Simulation summary

elementary step CH2CHCH* + * → C2H2* + CH2* on Si-terminated NiSi2(111); r2SCAN+rVV10//rev-vdW-DF2 (remark: the same calculation in rev-vdW-DF2 missed its lab check); activation energy from the adsorbed reactant 2.15 eV
CoCl2(10-14) facet, reaction CoBr* + Cl* → Co vacancy + CoClBr(g) at a top Co atom (originally bonded to 5 Cl), 1.49 nm² cell; r2SCAN+rVV10 (remark: not checked against measurements); desorption energy of the volatile etch product 2.84 eV
InP:Sn (F-43m, N_Sn = 7.3×10²⁰ cm⁻³, 3.7% of In sites), periodic array of neutral dopants, at the undoped r2SCAN+rVV10 lattice, no spin-orbit coupling; HSE06 on r2SCAN geometries (remark: not checked against measurements); energy shift of the top of the valence band on doping, with the cores of the host atoms lined up -0.043 eV; spectral weight P_Km(k) of the valence band edge state 99 %; Sn contribution to the valence band maximum 0.5 %; ΔE_C on doping (host-core aligned) -0.229 eV; spectral weight retained by the conduction band edge 81 %; Sn-projected weight of the conduction-band edge 9.4 %
a single Ru adatom on Cu(100) with Ga in a quarter of its top layer; GGA-PBEsol (remark: not checked against measurements; the added element's arrangement is assumed); E_d (hopping, easiest direction) 0.954 eV; E_a (exchange mechanism, adatom with surface atom) 0.449 eV
ZnO (zinc(II) oxide), Cu–vacancy complex (CuZn–VZn), charge +1, spin 2, about C1 symmetry, nucleus: O with 1 Cu at 1.94 Å and 3 Zn at 1.94 to 2.01 Å, 1.94 Å from the atom with the most spin; HSE (remark: the ground state is unsure; sensitive to the k-mesh); ¹⁷O A-tensor eigenvalue of smallest magnitude 0.73 MHz; ¹⁷O principal hyperfine coupling constant (middle by magnitude) -3.35 MHz; largest-magnitude principal value of the ¹⁷O hyperfine tensor -5.61 MHz; core correction A_1c to the ¹⁷O Fermi-contact hyperfine coupling 2.84 MHz
5-coordinated surface site of GaF3 (01-12), reaction Ga(HCOO)3* → Ga vacancy + Ga(HCOO)3(g) at a top Ga atom (originally bonded to 5 F), 2.01 nm² cell; RPBE//r2SCAN+rVV10 (remark: not checked against measurements; a state may be metastable); desorption energy of the volatile etch product 1.02 eV
Ag at the symmetric Σ17 [001] tilt grain boundary with (530) boundary plane in bcc Mo, substituting for Mo 1.9 Å from the boundary plane, one solute atom per 0.87 nm²; r²SCAN (remark: this method missed its lab check); E_seg relative to a substitutional site in bulk Mo (negative if bound) -0.89 eV
HfZrO4 (hafnium zirconate) in Pc, No. 7, vacancy–H complex (V_Hf–H_i), polar orthorhombic phase, Hf and Zr in alternate (001) planes, charge -1; r²SCAN (remark: such values missed their lab check, which had only other elements); initial-state shift in Zr 3d core-electron binding energy (ΔCEBE) from its perfect-crystal value, for a single atom 3.0 Å from the defect center -0.29 eV; initial-state shift in Zr 3d core-electron binding energy (ΔCEBE) from its perfect-crystal value, for a single atom 3.1 Å from the defect center -0.35 eV; initial-state shift in Zr 3d core-electron binding energy (ΔCEBE) from its perfect-crystal value, for a single atom 3.2 Å from the defect center 0.01 eV; initial-state shift in Zr 3d core-electron binding energy (ΔCEBE) from its perfect-crystal value, for a single atom 3.4 Å from the defect center -0.21 eV; initial-state shift in Zr 3d core-electron binding energy (ΔCEBE) from its perfect-crystal value, for a single atom 4.0 Å from the defect center -0.34 eV
Gd-doped polar orthorhombic Hf0.5Zr0.5O2 (Pca2₁) with Gd on 6.25% of cation sites and charge-compensating vacancies on 1.56% of O sites, clamped to the polar phase's (111) plane at +2% biaxial strain, in its own lowest orientation, one quasi-random Hf15Zr15Gd2O63 cell; HSE06 on r2SCAN+rVV10 geometries (remark: not checked against measurements; 4f levels left out); highest occupied level relative to that of the polar Pca2_1 film, aligned at the anions 0.00 eV; CBM relative to the polar Pca21 film's CBM, anion-aligned 0.00 eV
gas-phase electron–HfOBr collision process yielding the HfO⁺ fragment ion, a neutral Br atom and 2 free electrons; ωB97M-V//ωB97X-D3(BJ) (remark: not checked against measurements); thermochemical onset at 0 K 11.41 eV
In-Ga-Zn oxide (amorphous, 1:1:2 metal atomic ratio), Zn atom (bonded to 4 O at 1.91 to 2.23 Å), defect-free, quenched sample 1; r2SCAN with semicore states (remark: such values missed their lab check; a learned potential made the glass); zinc-67 quadrupolar coupling C_Q 31.4 MHz
W (wolfram) in Im-3m, No. 229, freestanding [110]-oriented nanowire, 0.8 nm in diameter,, 14 atoms per repeat; RPBE on rescaled r2SCAN geometries (remark: functionals differ widely on its moments); maximum atomic magnetic moment 0.00 μ_B